formula; space group; functional; remark; formation energy [eV/atom]; experimental value
monoclinic LuScLa₂O₆; Pm; PBEsol; doubtful: it includes the strain energy of another functional's geometry; -3.45; -
monoclinic Cu₂NiCo₃; Cm; RPBE; doubtful: it includes the strain energy of another functional's geometry; 0.08; -
tetragonal Ti₂NaCAs; P4mm; MACE-MPA-0 (machine-learned potential); -; -0.39; -
trigonal cadmium telluride (CdTe); P3m1; PBE+D3(BJ); -; -0.04; CdTe (F-43m): formation enthalpy = -102.6 kJ/mol (298 K)